Crystal  Space group  Case  observed  Functional  Calculated VBM–CBM gap [eV]
PbGe3Te4  R3m  -  -  PBEsol0  1.7
rhombohedral Mo$_3$Te$_4$  R$\bar{3}$  uniaxial [0001] strain of +1%  unstrained Mo3Te4 (hR15, R-3): band gap 0 eV (a metal, no gap)  rev-vdW-DF2  0.0